crystal; symmetry; method; formation energy [eV/atom]
La5N4As; C2/m; PET-MAD-S 1.6 (machine-learned potential); -1.58